With r2SCAN+rVV10, we obtain for ZrCp(NMe2)3 adsorbed on Ru(0001), with a full layer of H in fcc hollows (coverage 0.99 × 10¹⁴ cm⁻², molecular state) (remark: at best metastable, as a reacted form is lower in r2SCAN+rVV10) a shortest nonbonded H···Ru distance between adsorbate H and surface Ru of 2.90 Å, a largest change in Zr-C bond length on adsorption of -0.059 Å, a largest change in Zr-N bond length on adsorption of 0.040 Å and a largest change in C-H bond length on adsorption of -0.012 Å.